Si(100)-(2×1) with the dangling bond of each dimer atom saturated by H, band of the C-C stretch of CH3 bonded to C (mixed with the wag of CH2 bonded to C and Si; one mode per cell) at the reacting site after the step Si-H* + Si(nPr)Cl3 → Si-Si(nPr)Cl2* + HCl, computational cell 1.2 nm² in area; rev-vdW-DF2 (remark: the product may have lower forms); harmonic wavenumber 1019 1/cm
α-cristobalite SiO2(101) with a single-silanol density of 4.9 nm⁻², band of the antisymmetric C-H stretch of CH2 bonded to C and Si (mixed with the antisymmetric C-H stretch of CH2 bonded to two C; one mode per cell) at the reacting site after the step O-H* + Si(nPr)Cl3 → O-Si(nPr)Cl2* + HCl, computational cell 1.6 nm² in area; DFT-PBEsol (remark: such values missed their lab check in r2SCAN+rVV10; the product may have lower forms); harmonic wavenumber 2975 1/cm
monoclinic HfO2 (P21/c), defect pair of a substitutional Sn impurity at the Hf site and an O interstitial (Sn_Hf–O_i), charge +1, C1 symmetry, local vibrational mode: the only one, mainly a stretch of O-O; PBEsol at r2SCAN's lattice (remark: its lab check passed, but had no case like this); harmonic wavenumber 919 1/cm
NH2/NH-terminated β-Si3N4(0001) (6.0 NH2 nm⁻², 6.0 NH nm⁻²), band of the N-H stretch of hydrogen-bonded NH bonded to two Si (one mode per cell) at the reacting site after the step N-H* + SiH3(NiPr2) → N-SiH3* + HNiPr2, computational cell 1.5 nm² in area; rev-vdW-DF2 (remark: such values missed their lab check in r2SCAN+rVV10; the product may have lower forms); harmonic wavenumber 3272 1/cm